ScGa2Cu3O6 in C2/m | DFT-r2SCAN | volume per atom: 12 A^3/atom
ZrAg2In in P4mm | SCAN | volume per atom: 19 A^3/atom
La5C in R-3m | DFT (LDA) | volume per atom: 29 A^3/atom
pyrochlore lutetium titanate, biaxially strained by -0.5% in the (001) plane | PET-OMat-S (machine-learned potential) | volume per atom: 11 A^3/atom